{"compound": "CdGaSbSe", "space_group": "R3m, #160", "system": "substitutional In on the Cd site", "method": "r2SCAN+rVV10 with HSE06 band edges", "ε(1+/0) − Ev [eV]": 0.96, "Ec − ε(1+/0) [eV]": 0.01}
{"compound": "Y2ZnO4", "space_group": "C2/m", "system": "interstitial O", "method": "HSE", "ε(2+/0) − Ev [eV]": 0.56, "Ec − ε(2+/0) [eV]": 4.07, "ε(0/2-) − Ev [eV]": 1.28, "Ec − ε(0/2-) [eV]": 3.35}
{"compound": "MgHgZn2S4", "space_group": "I-42m", "system": "Li on Mg's site", "method": "r2SCAN with HSE06 band edges", "ε(1+/1-) − Ev [eV]": 0.60, "Ec − ε(1+/1-) [eV]": 2.08}
{"compound": "orthorhombic BiSbSe3", "system": "substitutional Pb on the Bi site", "method": "r2SCAN+rVV10 with HSE06 band edges", "ε(1+/1-) − Ev [eV]": 0.34, "Ec − ε(1+/1-) [eV]": 1.00}
{"compound": "monoclinic zirconium oxide", "space_group": "P2_1/c, #14", "system": "pair made of substitutional Ga on the Zr site and substitutional Ca on the Zr site", "method": "r²SCAN", "remark": "the host may rearrange around Ca_Zr–Ga_Zr(-1)", "ε(1-/3-) − Ev [eV]": 1.03}
{"compound": "CdAlAsSe", "space_group": "R3m, #160", "system": "substitutional F on the Se site", "method": "r2SCAN+rVV10 with HSE06 band edges", "ε(1+/1-) − Ev [eV]": 1.18, "Ec − ε(1+/1-) [eV]": 0.82}
{"compound": "ordered Hf0.875Zr0.125O2", "space_group": "P-1, #2", "system": "substitutional F on the O site, 2i position, fractional coordinates 0.24, 0.95, 0.36", "method": "HSE", "remark": "further charges may be stable", "ε(1+/0) − Ev [eV]": 5.12, "Ec − ε(1+/0) [eV]": 0.46}
{"compound": "Li4P2S6", "space_group": "P-3m1", "system": "interstitial H", "method": "DD-RSH-CAM", "remark": "further charges may be stable", "ε(1+/1-) − Ev [eV]": 2.23, "Ec − ε(1+/1-) [eV]": 2.19}